compound, case, functional, remark, result
OH on W(110), -, optB88-vdW//rev-vdW-DF2, the same calculation in rev-vdW-DF2 missed its lab check, "E_f (vs. H2O(g), H2(g)) -1.34 eV"
otherwise H-covered Si(110), "band of the Si-H stretch of SiH bonded to three Si (2 modes per cell) at the reacting site before the step Si2H6(g) → SiH3* + SiH3* (at two bonded surface atoms (bare Ge and bare Ge)), 1.3 nm² cell", GGA-PBEsol, "not checked against measurements; rough, from few k-points", "IIR per cell (in-plane, x + y) 160 km/mol"
a-HfO2 (6.7 OH/nm²), "reaction C2H5S* + H* → EtSH at a full inhibitor layer of ethanethiol (bound by EtSH + OH* → C2H5S* + H2O; 3.3 per nm²), A = 1.19 nm² per cell", optB88-vdW//r²SCAN+rVV10, r2SCAN+rVV10 missed its lab check on layers' densities and losses; one patch of a glass that a learned potential made; the reference surface relaxed to a lower form, activation energy (E_act) 0.73 eV; reaction energy excluding product desorption 0.72 eV; ΔE_rxn to the separated products 2.26 eV; gaseous product desorption energy 1.54 eV
the reaction cyclo[CH2CH2CH2CHCH]* → cyclo[CH2CH2CHCHCH]* + H* on Si-terminated C49-TiSi2(021) (axes a < c < b), -, harmonic transition-state theory on RPBE//rev-vdW-DF2, -, "log10 k_fwd (s⁻¹) at 200 °C 1.1; log10 k_fwd (s⁻¹) at 300 °C 3.2; log10 k_fwd (s⁻¹) at 400 °C 4.8; log₁₀(k_−1/s⁻¹), reverse step, per site with θ = 1 for each reacting adsorbate, T = 300 °C 6.7; reactive sticking coefficient at 300 °C (log10) -13.0"
zinc-blende Si0.5Ge0.5, "Ge vacancy (V_Ge), an ordered alloy, charge -2, spin 1, about D2d symmetry, nucleus: Ge with 4 Si at 2.40 to 2.43 Å, 2.43 Å from the atom with the most spin, mean of 8 alike", DD-PBE0 on HSE06 geometries, "a lower, rearranged state exists; the state is in doubt; the isotropic part lacks core polarization", isotropic ⁷³Ge hyperfine constant -1.92 MHz; anisotropic ⁷³Ge hyperfine coupling constant b (A∥ = a + 2b) -0.53 MHz
pristine (100) surface of TiN, "MoF6 adsorbed on a full inhibitor layer of aniline (bound by aniline → C6H6N* + ½ H2; 4.5 per nm²), A = 1.78 nm² per cell", transition-state theory on r²SCAN+rVV10, "not checked against measurements; it binds more strongly between the inhibitors; the adsorbed precursor is ionized, so this holds only at about one per cell; with estimated vibrations", Arrhenius Ea for molecular desorption at 400 °C 0.98 eV; log10(ν_des / s⁻¹) for desorption of the intact molecule at 400 °C 15.3; decadic logarithm of the molecular desorption rate constant in s⁻¹ at 250 °C 5.9; decadic logarithm of the molecular desorption rate constant in s⁻¹ at 400 °C 8.0; decadic logarithm of the molecular desorption rate constant in s⁻¹ at 550 °C 9.3
the gas-phase reaction NH2Br → NH2 + Br, -, PBE0-D3(BJ), -, "d_reactant(N-Br), leaving ligand 1.885 angstrom; overall Wiberg-Mayer bond order between the leaving ligand and the rest of the complex 1.00; relaxed bond stiffness (inverse compliance) of the bond being cleaved 278 N/m; sum of Bader atomic charges over the leaving ligand in the reactant 0.09 e; ΔE_elec for dissociation into unrelaxed fragments 239 kJ mol⁻¹"
isolated neutral Na–Ga diatomic system, most stable electronic state found, scalar-relativistic r²SCAN, -, highest occupied one-electron energy level at an internuclear separation of 1.6 Å -3.43 eV; highest occupied one-electron energy level at an internuclear separation of 1.8 Å -3.26 eV; highest occupied one-electron energy level at an internuclear separation of 2 Å -3.47 eV; highest occupied one-electron energy level at an internuclear separation of 2.2 Å -3.24 eV; highest occupied one-electron energy level at an internuclear separation of 2.4 Å -3.06 eV; highest occupied one-electron energy level at an internuclear separation of 2.6 Å -2.93 eV
H⁻ + Sn(NH2)2⁺ ion-pair channel of gas-phase SnH(NH2)2 under electron impact, -, CCSD(T)//ωB97X-D3(BJ), not checked against measurements, thermodynamic energy threshold E_thr at 0 K 8.82 eV
gaseous trimethylaluminium (AlMe3), "Al atom (bonded to 3 C), free molecule", PBEsol ΔSCF on r²SCAN+rVV10 geometries, "its lab check passed, but lacked some of these elements", XPS chemical shift of Al 2p3/2 vs. Al bonded to 3 Cl in AlCl3(g) -3.09 eV
Na adatom on free-standing monolayer 2H-WS2, -, HSE, "a shallow level, mostly set by the cell's size; depends on the cell's size; such values missed their lab check", donor level (+/0) above Ev 1.90 eV; donor level (+/0) below Ec 0.46 eV; vacuum-referenced (+1/0) charge transition level -4.21 eV
"Ru (0001), bare", "tetrakis(dimethylamido)hafnium adsorbed on a full inhibitor layer of 2,2,6,6-tetramethyl-3,5-heptanedione (enol) (bound by Hthd → C11H19O2* + ½ H2; 1.9 per nm²), less one molecule per cell,, A = 1.57 nm² per cell", optB88-vdW//r²SCAN+rVV10, not checked against measurements, "adsorption energy of the intact molecule, negative when bound -1.38 eV"